DFT results

According to PET-OMat-S (machine-learned potential), the Co-Cu compound CoCu (Pmma) has a volume of 11.4 Å³/atom.
According to DFT (PBEsol), FrCsKNbO₄ (I4̄) has a volume of 23.4 Å³/atom.
At the r2SCAN meta-GGA level, the lanthanum hafnium arsenide La₄HfAs₅ (I4) shows a volume of 27.5 Å³/atom.
At the rVV10 level, LaH₂Cl (R3̄m) shows a volume of 17.5 Å³/atom.
At the r²SCAN+rVV10 level, Co2Cu5 (C2/m) shows a volume of 11.1 Å³/atom.
At the r2SCAN meta-GGA level, the Mg-Sc-Sn compound MgSc₂Sn₂ (P4/mbm) shows a volume of 23.3 Å³/atom.
At the MACE-MPA-0 (machine-learned potential) level, the Fe-Co-Pt-Ni compound Fe₃CoPt₂Ni₆ (Pm) shows a volume of 12.1 Å³/atom.
At the PET-OMat-S (machine-learned potential) level, the lanthanum zirconium nickel germanide LaZrNi₂Ge₂ (P3̄m1) shows a volume of 18.5 Å³/atom.